r2SCAN predicts that MgTi<sub>2</sub>O<sub>4</sub> [R3m, No. 160] has a net spin moment of 0.00 Bohr magnetons per atom.